crystal; system; theory; remark; result
Ge dangling bond (backed by three O) with P in place of the Ge near the interface of nitrided GeO2 on Ge(001); 5.1 Å into the amorphous GeO2 from interface 1; HSE06 hybrid DFT; "one site in one model; one charge is only metastable; this method missed its lab check"; Fermi energy relative to the Ge VBM at which charge states +1 and 0 are equally stable -0.79 eV
Ge DB backed by three Ge atoms near the Ge(001)/Al₂O₃ interface; 0.5 Å into the Ge from interface 2, the lower (001) face of Ge against Al2O3; r2SCAN meta-GGA; "one site in one model; one charge is only metastable; the same calculation in HSE06 failed its lab check on Si and SiC"; Fermi energy relative to the Ge VBM at which charge states 0 and -1 are equally stable -0.12 eV